DFT results

r2SCAN predicts that the 21 Ga atoms in amorphous indium gallium zinc oxide with an atomic ratio of In:Ga:Zn = 1:3:6 (defect-free, quenched sample 8) (remark: such values missed their lab check; a learned potential made the glass) has a mean size of the quadrupole coupling C_Q of ⁷¹Ga (over all) of 14.1 MHz and a mean size of the quadrupole coupling C_Q of ⁷¹Ga (over the 20 bonded to 4 O) of 13.8 MHz.